First-principles data

formula	symmetry	functional	surface energy weighted by Wulff facet area fractions [J m-2]	surface area fraction of the dominant form on the equilibrium crystal shape [%]	flatness of the equilibrium crystal habit	particle elongation (Gibbs–Wulff construction)	degree of sphericity of the equilibrium crystal habit	energy of formation of a 5 nm nanocrystal [eV/atom]
Sm-Ru-Ga compound Sm3RuGa3	Cmcm	r2SCAN+rVV10	1.31	22	1.032	1.03	0.96	-0.376